Calculated properties

Within ωB97M-V//r2SCAN+rVV10, the reaction Si-H* + Hf(MeCp)2Me(OMe) → Si-Hf(MeCp)2(OMe)* + CH4 (ligand exchange on a hydrogen-ended surface) on silicon (100)-(2×1) surface, dimer dangling bonds each saturated by one H (1.18 nm² surface cell) (remark: not checked against measurements; includes a rearrangement after desorption) is found to have a desorption energy of the gaseous product of -0.37 eV.